DFT results

CdRbSb [P6<sub>3</sub>/mmc]
functional: r2SCAN+rVV10
electrons per atom (filled shells, Sb 5p): 4.6
band centre from the valence band top (filled shells, Sb 5p): -1.61 eV

CuNiPdTi [I-4m2]
functional: r²SCAN
nearest neighbours (Ni–Cu): 2.63 Å
nearest neighbours (Ti–Ni): 2.63 Å
nearest neighbours (Ti–Pd): 2.63 Å